Compound & Case & Method & Remark & Result \\
\hline
S on the Ni sublattice at the Σ9 (221)[1$\bar{1}$0] symmetric tilt GB of CsCl-ordered NiAl & area per solute atom of 0.74 nm² & r²SCAN & not checked against measurements; the cut leaves faces that lie above the crystal's plain ones & change in ideal work of separation per segregant atom, Rice-Wang thermodynamic model, segregant at its most favourable site on either fracture surface (negative if embrittling) -3.46 eV; ΔW$_{sep}$ (solute at its lowest-energy fracture-surface site) -0.75 J/m²; free-surface segregation energy ΔE$_{seg}$^FS in NiAl, relative to the solute on a substitutional bulk site, for the most stable site on either fracture surface (negative = segregation favored) -4.74 eV \\
Co at the symmetric [1$\bar{2}$10] tilt grain boundary with (10$\bar{1}$3) boundary plane in hcp Ru & area per solute atom of 0.67 nm² & RPBE & only its sign in r2SCAN was checked against measurements & Rice-Wang change in work of separation per solute atom, solute left in its as-cleaved position (negative if embrittling) -0.19 eV \\
Al_Co substitution at the CSL Σ5 (310)[001] symmetric tilt boundary in CaF2-structured CoSi$_2$ & area per solute atom of 0.89 nm² & RPBE & not checked against measurements; the host has moments that may be an artifact; the fracture surfaces are metastable & change in ideal work of separation per segregant atom, Rice-Wang thermodynamic model, segregant at its most favourable site on either fracture surface (negative if embrittling) -0.62 eV \\
Ti at the coincidence interface of Mo(110) with O-terminated α-quartz SiO2(0001) & one solute atom per 1.19 nm², matched at 17:6 surface cells, rotated by 4.7°, SiO2 strained by -0.9% and -4.3% & RPBE & the same calculation in r2SCAN missed its lab check; an idealized interface, with no sites tried inside the SiO2; the partner has distorted; the conductor would break within itself first; the fracture surfaces are metastable; the bare oxygen-rich face may have a lower form & solute-induced change in the work of separation per solute atom in the Rice-Wang model, solute on the Mo side after fracture (negative = embrittling) 0.79 eV \\